DFT results

Crystal  Space group  System  Functional  Result
MgB<sub>2</sub>GeO<sub>6</sub>  R-3  -  DFT (PBEsol)  bulk modulus 158 GPa
B<sub>5</sub>Bi<sub>2</sub>As<sub>2</sub>Sb  R3m  +1% (0001) biaxial strain  MACE-MPA-0 (machine-learned potential)  volume 17.5 Å³ per atom
MgIn2Cl4  C2/m  -  DFT (PBEsol)  mean electron mass 0.74 electron masses
InAl2NAs2  Cm  -  DFT-LDA  density of states within about 0.2 eV of the Fermi level 0.088 states/eV per atom